Formula & Space group & Method & Result \\
\hline
Pd$_2$ZrY & P4/mmm & r2SCAN & electric field gradient (EFG) V$_{zz}$ at palladium nuclei -4.58 ×10²¹ V/m²; η of the EFG at Pd 0.00; magnitude of the Pd quadrupole coupling constant 73.1 MHz; highest nuclear quadrupole resonance frequency of palladium 21.9 MHz \\
PtNi$_8$Co$_4$ & C2/m & r2SCAN & magnetic moment 1.1 Bohr magnetons per atom \\
C$_{14}$H$_{17}$NO$_3$ & P$\bar{1}$ & r2SCAN+rVV10 shifted to the HSE06 gap & n(589 nm) at 31° from c 1.54; refractive index at 589 nm for light polarized at 30° to b 1.87; principal refractive index at 589 nm (36° from a) 2.15 \\
InCuHo & P$\bar{6}$2m & r2SCAN & V/N 20 Å^3/atom \\
CrLiGe$_2$O$_6$ & C2/c & r2SCAN+U & hole effective density of states (Nv) at 300 K 4.4e+20 cm^-3; energy offset ΔE to the next same-spin valence band 0.06 eV; splitting between the highest spin-up and highest spin-down valence states 1.08 eV \\
Rh$_2$ZrHfLi$_2$Ge$_2$ & P$\bar{4}$m2 & r2SCAN & V/N 15 Å^3/atom \\
Ga$_2$CuNi$_9$ & P4/mmm & r2SCAN & resistivity–mean free path product along the worst axis 15.3 ×10⁻¹⁶ Ω m²; degree of spin polarization of the current 45 % \\
PbRb$_4$O$_4$ & P$\bar{1}$ & r2SCAN & ratio of bulk to shear moduli (K/G) 2.70; longitudinal acoustic velocity 3.15 km s⁻¹; transverse sound velocity 1.57 km s⁻¹; Debye sound velocity v$_D$ 1.76 km s⁻¹; characteristic Debye temperature Θ 183 K; κ$_{ph}$,min 0.43 W/(m·K) \\
In$_3$Y$_2$ & Cmce & r2SCAN & CIELAB lightness L* 76; a* 0.00; color parameter b* -2; CIE 1976 a,b chroma 2 \\
LaBaAs$_2$Se$_6$ & P2$_1$/c & r2SCAN+rVV10 & hole eff. mass (16° from a) 0.84 mₑ; m$_h$* (16° from c*) 1.7 mₑ; hole mass along the b-axis 2.0 mₑ \\
Fe$_4$CrMo & F$\bar{4}$3m & r2SCAN & ħω_p 3.17 eV; √⟨v_F²⟩ 2.93 ×10⁵ m/s; bulk resistivity × electron mean free path 15.6 ×10⁻¹⁶ Ω m²; degree of spin polarization of the current 23 % \\
LiNbO3-type TiMgO$_3$ & R3c & r2SCAN & hole effective mass in the ab plane 1.9 mₑ; hole effective mass along c 5.8 mₑ \\
Ga$_2$Zn$_2$AgCu$_2$ & C2/m & r2SCAN & number of electrons in occupied 3d states per Cu atom 9.8; occupied Cu 3d band center relative to the Fermi level -3.58 eV; number of electrons in occupied 4d states per Ag atom 9.7; occupied Ag 4d band center relative to the Fermi level -5.71 eV; number of electrons in occupied 3d states per Zn atom 10; occupied Zn 3d band center relative to the Fermi level -7.99 eV \\
AuMgLaP$_2$ & P3m1 & r2SCAN & ratio of bulk to shear moduli (K/G) 1.89; longitudinal acoustic velocity 4.55 km s⁻¹; transverse sound velocity 2.54 km s⁻¹; Debye sound velocity v$_D$ 2.83 km s⁻¹; characteristic Debye temperature Θ 301 K; κ$_{ph}$,min 0.69 W/(m·K) \\
YCoCuGe2 & I-4m2 & r2SCAN & G 68.5 GPa; Young's modulus (Y) 171 GPa; Poisson's ratio ν 0.25; mass density 7.22 g cm⁻³; bulk modulus (K) 114 GPa; universal anisotropy index A^U 0.11 \\
InSb2S4Cl & C2/m & r2SCAN+rVV10 & average Bader volume of In 14.9 Å³; average Bader volume of Sb 22.1 Å³; average Bader volume of S 25.9 Å³; average Bader volume of Cl 30.9 Å³ \\